## Si (silicon), (Se_Si–Sb_Si) defect complex, charge 0, spin 1/2, about C3v symmetry, nucleus: Se with 3 Si at 2.42 Å, part of the defect, 2.42 Å from the atom with the most spin
HSE06 results
remark: probably depends on the cell's size; the isotropic part lacks core polarization; in a test radical the isotropic part was over 25% off the all-electron value
⁷⁷Se isotropic hyperfine constant a_iso: 808 MHz
uniaxial hyperfine parameter (A∥ − A_iso)/2 of selenium-77: 19.0 MHz